Computed values

According to DFT-r2SCAN, Ca2SiSe4 (space group Pnma) has an atomic volume of 28 A^3/atom. According to DFT-HSE06, ordered Cd0.5Zn0.5Se (space group #115) has an atomic volume of 26 A^3/atom. According to DFT-r2SCAN, KLiGd2Mo4O16 (space group C2/c) has an atomic volume of 13 A^3/atom. At the DFT-r2SCAN level, LaY2Ir (space group #62) shows an atomic volume of 29 A^3/atom.